Formula; Space group; Case; Functional; Remark; Result
TiTaFeCo; F-43m, no. 216; -1% isotropic strain within the (001) plane; HSE06; doubtful; "near-Fermi-level density of states (DOS, window half-width ≈ 0.2 eV) 0.291 states/eV per atom; spin polarisation in the vicinity of the Fermi level 51.93 %; largest on-site spin moment 1.843 μB"
V3Mn4Si; Pmmm; -; SOGGA; doubtful; "near-Fermi-level density of states (DOS, window half-width ≈ 0.2 eV) 0.711 states/eV per atom; spin polarisation in the vicinity of the Fermi level -49.98 %; largest on-site spin moment 1.654 μB"
Ti2Rh; I4/mmm, no. 139; -; optB86b-vdW; -; "near-Fermi-level density of states (DOS, window half-width ≈ 0.2 eV) 0.498 states/eV per atom; average electron speed at the Fermi level 3.954 10⁵ m/s"
Cu4ZnGa3; R-3m; -; r2SCAN; -; near-Fermi-level density of states (DOS, window half-width ≈ 0.2 eV) 0.265 states/eV per atom
NiPtAu2Ag4; Pm, no. 6; -; r2SCAN; -; near-Fermi-level density of states (DOS, window half-width ≈ 0.2 eV) 0.451 states/eV per atom
Y5CoLi4; P4/mmm, no. 123; -; PBEsol; -; "near-Fermi-level density of states (DOS, window half-width ≈ 0.2 eV) 1.125 states/eV per atom; spin polarisation in the vicinity of the Fermi level -2.84 %; largest on-site spin moment 0.907 μB"
TiCu4; I4/m, no. 87; -; r2SCAN; -; near-Fermi-level density of states (DOS, window half-width ≈ 0.2 eV) 0.484 states/eV per atom
Cu2In3Sn2; C2/m, no. 12; -; r2SCAN; -; near-Fermi-level density of states (DOS, window half-width ≈ 0.2 eV) 0.392 states/eV per atom
dinickel phosphide; P42/mnm, no. 136; -; r2SCAN; -; near-Fermi-level density of states (DOS, window half-width ≈ 0.2 eV) 0.730 states/eV per atom
Ni3Ag3Sn2; P4mm, no. 99; -2.4% isotropic strain within the (001) plane; r2SCAN; -; "near-Fermi-level density of states (DOS, window half-width ≈ 0.2 eV) 0.563 states/eV per atom; mean biaxial stress (tension positive) -0.565 GPa"
Sc2RuAu; Fm-3m; on the lattice of Sc2RuPd; HSE06; -; "near-Fermi-level density of states (DOS, window half-width ≈ 0.2 eV) 0.455 states/eV per atom; average electron speed at the Fermi level 7.276 10⁵ m/s"
Y2PdMn3Sn4; P-4m2, no. 115; -; r2SCAN; -; "near-Fermi-level density of states (DOS, window half-width ≈ 0.2 eV) 0.573 states/eV per atom; spin polarisation in the vicinity of the Fermi level -31.28 %; arithmetic mean of the Voigt and Reuss shear moduli 18.74 GPa; E_Hill 51.08 GPa; C11 82.08 GPa; C12 43.83 GPa"
B2 AgCd; -; +1.5% isotropic strain within the (001) plane; r2SCAN; -; "near-Fermi-level density of states (DOS, window half-width ≈ 0.2 eV) 0.248 states/eV per atom; average electron speed at the Fermi level 15.70 10⁵ m/s; mean biaxial stress (tension positive) 0.117 GPa"
Mo3As; Pm-3n, no. 223; same cell size and shape as Cr3As; rSCAN; -; near-Fermi-level density of states (DOS, window half-width ≈ 0.2 eV) 0.430 states/eV per atom
Ti2Co; I4/mcm; -; LDA; -; near-Fermi-level density of states (DOS, window half-width ≈ 0.2 eV) 1.307 states/eV per atom
ordered RhIn0.25Al0.75; P4/mmm, no. 123; (001) plane strained biaxially by -3%, remaining dimensions unchanged; r2SCAN; -; "near-Fermi-level density of states (DOS, window half-width ≈ 0.2 eV) 0.281 states/eV per atom; strain energy 37.20 meV/atom; mean biaxial stress (tension positive) -14.97 GPa"
Hf4ZrRh; P4/mmm; +1% uniaxial strain along [001]; r2SCAN-L; -; "near-Fermi-level density of states (DOS, window half-width ≈ 0.2 eV) 1.000 states/eV per atom; strain energy 0.267 meV/atom; uniaxial stress (tension positive) 0.776 GPa"
TaMoRuIr5; Pmm2; -; LDA; -; near-Fermi-level density of states (DOS, window half-width ≈ 0.2 eV) 0.521 states/eV per atom
CrPt6Bi; P4/mmm, no. 123; -; PBEsol; -; "near-Fermi-level density of states (DOS, window half-width ≈ 0.2 eV) 1.104 states/eV per atom; spin polarisation in the vicinity of the Fermi level 55.11 %; largest on-site spin moment 2.715 μB"
ZrMoS2Te2; P-6m2; on the lattice of TiMoS2Te2; optPBE-vdW; -; near-Fermi-level density of states (DOS, window half-width ≈ 0.2 eV) 0.730 states/eV per atom
Sn2PSe2; R-3m; +1.6% uniaxial strain along [11-20], other dimensions held; vdW-DF-cx; -; near-Fermi-level density of states (DOS, window half-width ≈ 0.2 eV) 0.229 states/eV per atom
CaAuMg3; I4mm, no. 107; -; LAK; -; near-Fermi-level density of states (DOS, window half-width ≈ 0.2 eV) 0.526 states/eV per atom
Y4Rh3Pt; P4/mmm, no. 123; +2% isotropic strain within the (110) plane; PBEsol; -; "near-Fermi-level density of states (DOS, window half-width ≈ 0.2 eV) 0.502 states/eV per atom; mean biaxial stress (tension positive) 3.312 GPa"
CuPt4Ni3; I4/mmm, no. 139; -; AM05; -; "near-Fermi-level density of states (DOS, window half-width ≈ 0.2 eV) 1.387 states/eV per atom; spin polarisation in the vicinity of the Fermi level -33.34 %; largest on-site spin moment 0.731 μB"
MoRu3Ni2; Amm2, no. 38; uniaxial strain ∥ [100]: +2%, transverse dimensions constant; rev-vdW-DF2; -; "near-Fermi-level density of states (DOS, window half-width ≈ 0.2 eV) 1.098 states/eV per atom; strain energy 7.994 meV/atom; uniaxial stress (tension positive) 9.524 GPa"
Cu2TiN2; P-3m1; -; HSE06; -; "near-Fermi-level density of states (DOS, window half-width ≈ 0.2 eV) 0.117 states/eV per atom; arithmetic mean of the Voigt and Reuss shear moduli 94.46 GPa; E_Hill 240.2 GPa; C11 373.5 GPa; C12 112.1 GPa; C13 119.4 GPa"
Ti3VCrN5; R3m; +2% biaxial strain in the (0001) plane; HSE06; -; "near-Fermi-level density of states (DOS, window half-width ≈ 0.2 eV) 0.213 states/eV per atom; spin polarisation in the vicinity of the Fermi level -25.49 %; largest on-site spin moment 2.539 μB"
ordered Ta1.5Nb0.5WAg; Pmm2, no. 25; P = 6 GPa; r2SCAN; -; near-Fermi-level density of states (DOS, window half-width ≈ 0.2 eV) 0.785 states/eV per atom
UPtSn; P-62m, no. 189; +1.5% strain applied along the [1-100] axis; HSE06; -; "near-Fermi-level density of states (DOS, window half-width ≈ 0.2 eV) 0.375 states/eV per atom; spin polarisation in the vicinity of the Fermi level 62.91 %; largest on-site spin moment 2.631 μB"
In4NAs2Sb; R3m, no. 160; -2% strain applied along the [0001] axis; HSE06; -; near-Fermi-level density of states (DOS, window half-width ≈ 0.2 eV) 0.090 states/eV per atom
PtPdAgIn; Pmmm, no. 47; -; HSE06; -; near-Fermi-level density of states (DOS, window half-width ≈ 0.2 eV) 0.188 states/eV per atom
Hf3Ru3GeSi2; P-62m, no. 189; -; r2SCAN+SOC; -; near-Fermi-level density of states (DOS, window half-width ≈ 0.2 eV) 0.409 states/eV per atom